We ran DFT (r2SCAN) on a C_{Si}× center (site 4 of 4) in C₃Si₂Ta (No. 8) (36-atom cell, from the pure elements) and found that its formation enthalpy is 3.51 eV.